reaction RuO(dmbd)* → Ru(dmbd)* + O* on Ru(10-15), dmbd: 2,3-dimethylbutadiene | RPBE//rev-vdW-DF2 (remark: this method puts whole depositions too far uphill) | reaction energy (each species adsorbed separately): -0.51 eV
amorphous SiO2 with 4.1 OH/nm², reaction O-[C6H15Si]* + Hf(NMe2)4 → O-Hf(NMe2)3* + [C6H15Si]NMe2 (Hf(NMe2)4 = tetrakis(dimethylamido)hafnium) at a full inhibitor layer of butyl(dimethylamino)dimethylsilane (bound by SiMe2(nBu)(NMe2) + H* → SiC6H15* + C2H7N; 2.1 per nm²), 1.45 nm² cell | rev-vdW-DF2//r2SCAN+rVV10 (remark: not checked against measurements; one patch of a glass that a learned potential made; the slab has a lower form) | reaction energy (from the separated reactants to the adsorbed products): 0.85 eV
*CH4 → *CH3 + *H over Mo(321) | r2SCAN+rVV10//rev-vdW-DF2 (remark: not checked against measurements) | reaction energy (each species adsorbed separately): -1.04 eV
reaction Rh(cod)* → Rh(cyclo[CH2CH2CHCHCH2CHCHCH])* + H* on Rh(211), cod: 1,5-cyclooctadiene | RPBE//rev-vdW-DF2 (remark: this method puts whole depositions too far uphill) | reaction energy (each species adsorbed separately): -0.01 eV
fluorinated m-ZrO2(-111) with 18.0 F/nm², ligand transfer F* + GaCl3 → Cl* + GaFCl2, which hands Cl to a top Zr atom (originally bonded to 5 F and 3 O), 1.33 nm² cell | ωB97M-V//r2SCAN+rVV10 (remark: not checked against measurements; other bonds change too; the starting site has a lower form; the surface is metastable, as it has a lower form) | reaction energy (from the separated reactants to the separated products): 0.77 eV | reaction energy (from the separated reactants to the adsorbed products, before desorption): -0.60 eV | desorption energy of the gaseous product: 1.37 eV